DFT results

Formula	Case	Theory	Remark	Result
amorphous hafnium-silicon-nitrogen-oxygen (18.2 at.% Hf, 18.2 at.% Si, 18.2 at.% N and 45.5 at.% O)	tin replacing silicon, mean over sites	HSE06	this method failed its lab check in oxides; a learned potential made the glass; the carrier often lies away from the defect	charge-state transition level (0/+1) referenced to the VBM 0.72 eV; donor ionization energy (0/+1) 3.66 eV
a-Ti0.8Pb0.2Ox	-	r2SCAN+rVV10	a learned potential made the glass	Cahill-Pohl minimum thermal conductivity at room temperature 0.96 W m⁻¹ K⁻¹; Cahill minimum lattice thermal conductivity κ_min at high temperature 1.1 W m⁻¹ K⁻¹; compressional wave velocity 5.11 km s⁻¹; transverse sound velocity 2.70 km s⁻¹
a-Sn0.58Ga0.22Al0.2O1.79	-	r2SCAN+rVV10	a learned potential made the glass	average Born effective charge of Al 2.98 e; average Born effective charge of Ga 3.08 e; average Born effective charge of O -2.03 e; average Born effective charge of Sn 4.04 e
a-Si₂₄.₅Al₁₅.₇O₃₄.₇N₂₅.₁	-	r2SCAN+rVV10	a learned potential made the glass	volumetric mass density 2.88 g/cc
amorphous Ti58Nb19Al14La9 oxide	-	r2SCAN+rVV10	a learned potential made the glass	dielectric constant (electronic part) 4.97; static dielectric constant (electronic + ionic) 26.3
amorphous silicon barium magnesium oxynitride (Si0.59Ba0.28Mg0.13O0.746N0.563)	-	r2SCAN+rVV10	a learned potential made the glass; this method failed its lab check; its conductivities tend to be low	thermal conductivity (Allen-Feldman, 600 K) 0.787 W m⁻¹ K⁻¹
a-SiH (atomic ratio Si:H = 57:43, mass density 1.873 g cm⁻³)	-	r2SCAN+rVV10	a learned potential made the glass	Cahill-Pohl minimum thermal conductivity at room temperature 1.0 W m⁻¹ K⁻¹; Cahill minimum lattice thermal conductivity κ_min at high temperature 1.2 W m⁻¹ K⁻¹; compressional wave velocity 6.06 km s⁻¹; transverse sound velocity 3.39 km s⁻¹
a-Se0.59As0.31Ge0.1	-	r2SCAN with HSE06's shift	a learned potential made the glass; this method failed a lab check: Tauc gap, between like materials	calculated optical gap E_opt from Tauc extrapolation 1.555 eV